Computed values

When HfTiN2 (I41/amd) is calculated with DFT-r2SCAN, the heat of formation is -1.97 eV atom⁻¹.
When a (10-10)-oriented surface of trigonal SrCa2O3 (P-3m1) (9.0 Å slab) is calculated with DFT-HSE06, the valence band maximum below the vacuum level is 3.51 eV.
When Mg-site vanadium in B8 magnesium telluride (site fraction 1/36) is calculated with PET-OMat-S (machine-learned potential), the substitution energy E_sub is 1.39 eV.
We ran DFT-r2SCAN on the (110) surface of ZrIrCoZn (F-43m) (10.8 Å film) and found that its specific surface energy is 2.14 J m⁻².
When the V(Nb)⁰ defect in a sheet of NbMoSe4 (36 atoms per supercell, pure elements as reference) is calculated with optB88-vdW (remark: doubtful: it includes the strain energy of another functional's geometry), the E_form is 5.28 eV.
We ran DFT-HSE06 on the V(Pd)⁰ defect in rhombohedral BaIr2PdGa4 (R-3m) (32 atoms per supercell, pure elements as reference) (remark: doubtful: it includes the strain energy of another functional's geometry) and found that its E_form is 1.13 eV.
We ran DFT-r2SCAN on a (110)-oriented surface of orthorhombic Hf2ZrIrN (Cmcm) (6.2 Å slab) and found that its specific surface energy is 2.14 J m⁻².
When a (001) thin film of cobalt diselenide (≈10-Å-thick layer) is calculated with MS-B86bl, the computed VBM–CBM gap is 0.00 eV.
When the (110) surface of MnFe3CoNi (P4mm) (6.9 Å film) is calculated with DFT-PBEsol (remark: doubtful: the run may have ended in a false, metastable or unconverged electronic or spin state), the magnetic moment per atom is 1.62 Bohr magnetons per atom.
When monoclinic FrSeO2F (P21/m) is calculated with PET-MAD-S 1.6 (machine-learned potential) (remark: doubtful: it relaxed to a cell whose proportions differ from the given one's by over 8%), the B0 is 17 GPa.
We ran HSE06+D3(BJ) on trigonal HfNbSn2S8 (P3m1) and found that its density of states within about 0.4 eV of the Fermi energy is 0.152 states/eV per atom.
When TiCrIr6 (P4/mmm) is calculated with PBEsol+DMFT, the maximum dynamically screened moment of a d shell in the paramagnetic state is 0.770 μ_B and the largest instantaneous d-electron local moment is 2.192 μ_B.
We ran rVV10 on a 2D sheet of monoclinic ZrPt2Se5Te (Cm) (3 layers thick) and found that its computed VBM–CBM gap is 0.36 eV.
We ran optPBE-vdW on a (11-20)-oriented surface of rhombohedral Cd3Zn2S2Se3 (R3m) (4.1 Å slab) and found that its electron affinity (EA) is 3.97 eV.
When monoclinic Fe5Pt5Pd2 (C2/m) is calculated with DFT-r2SCAN, the density of states within about 0.4 eV of the Fermi energy is 0.662 states/eV per atom, the spin polarization near the Fermi level is -49.01 % and the highest spin moment of any atom is 3.280 μ_B.
We ran DFT (LDA) on a (101)-oriented surface of tetragonal YIn6 (P4/nbm) (7.7 Å slab) and found that its computed VBM–CBM gap is 0.00 eV.
We ran r2SCAN+rVV10 on the Ni(i)⁰ defect in tetragonal La2Ni4AgP3 (P-4m2) (periodic cell with 30 atoms) and found that its density of states within about 0.4 eV of the Fermi energy is 0.498 states/eV per atom.
We ran PET-MAD-S 1.6 (machine-learned potential) on orthorhombic Pb2CdS3 (Imm2) and found that its polycrystalline shear modulus in the Voigt-Reuss-Hill approximation is 14.76 GPa, its E_VRH is 38.09 GPa, its νH is 0.291, its longitudinal wave velocity of the polycrystalline aggregate is 2.720 km s⁻¹, its S-wave velocity of the polycrystalline material is 1.478 km s⁻¹ and its Debye temperature from elastic wave velocities is 166.7 K.
We ran DFT-PBEsol on tetragonal Rh2PdAl3 (P4/mmm) and found that its heat of formation is -1.01 eV atom⁻¹.
When the Si(Sb) defect in hexagonal Au2Sb (P63/mmc) (site fraction 1/8) is calculated with DFT-PBEsol, the substitution energy E_sub is 0.18 eV.
When a (110)-oriented surface of cubic ZrRuFeSn (F-43m) (11.1 Å slab) is calculated with DFT-HSE06 (remark: doubtful: this k-mesh is coarse for a metal), the E_vac − EF is 4.02 eV.
We ran DFT-PBEsol on the Ga(Pb) defect in trigonal PbHgSSe (P3m1) (site fraction 1/9) (remark: doubtful) and found that its substitution energy E_sub is 0.55 eV.
We ran DFT-HSE06 on the Cl(F) defect (3-fold site) in rhombohedral LiSr3Be3B3O9F4 (R3m) (site fraction 1/8) and found that its computed widest DOS gap near the Fermi level EF is 6.691 eV and its computed ε(lowest unoccupied) − ε(highest occupied) is 6.691 eV.
When monoclinic BaCaCuO3 (C2/m) is calculated with BEEF-vdW (remark: doubtful: it includes the strain energy of another functional's geometry), the heat of formation is -2.12 eV atom⁻¹.